Calculated properties

tetragonal NaNiVO4 [P4_122] by r2SCAN meta-GGA => theoretical density 4.36 g cm⁻³, decomposition energy (negative if stable) 5 meV atom⁻¹, cohesive energy (E_coh) 5.22 eV/atom
triclinic Sc6HfNb5O24 [P-1] by r2SCAN meta-GGA => atomic volume 11.8 Å^3/atom
La2WO6 [I41/acd], (112) surface by r2SCAN meta-GGA => surface energy σ 0.74 J/m2
orthorhombic Pt3AgSn4 [Cmce] by r2SCAN meta-GGA => atomic volume 20.8 Å^3/atom
NaCrMo2O8 [C2/c] by r2SCAN+U => shear modulus G 23 GPa, elastic modulus 57 GPa
monoclinic CuAl3PN5 [P2_1], (101)-oriented surface by r2SCAN meta-GGA => surface energy σ 1.82 J/m2
Heusler Ni2MnSn [Fm-3m], (111)-oriented surface by r2SCAN meta-GGA => work function Φ 3.83 eV
orthorhombic tin(II) fluoride [Pbcn] by r2SCAN meta-GGA => shear modulus G 9 GPa, elastic modulus 24 GPa; vs experimental value: SnF2 (monoclinic, C2/c): shear modulus 12.06 GPa (single crystal, 293 K, Hill average of single-crystal constants, ultrasonic pulse)
tetragonal ordered Nd2Te0.5Se2.5 [I-4] by r2SCAN meta-GGA => K0 58 GPa
orthorhombic Al3AsS3 [Pmm2] by r2SCAN+rVV10 => theoretical density 2.71 g cm⁻³, decomposition energy (negative if stable) 40 meV atom⁻¹, cohesive energy (E_coh) 4.39 eV/atom
monoclinic Ca2Ge3O8 [C2/m] by HSE06 hybrid DFT => computed minimum vertical gap between the valence and conduction bands 5.38 eV, computed SOC-corrected band gap 5.06 eV
orthorhombic Ba6La2Al4O15 [Cmc2_1] by r2SCAN meta-GGA => net spin moment 0.00 Bohr magnetons per atom